Simulation summary

CaV4O11 in C2/m
functional: DFT (r2SCAN)
rigidity modulus: 32 GPa
modulus of elasticity: 82 GPa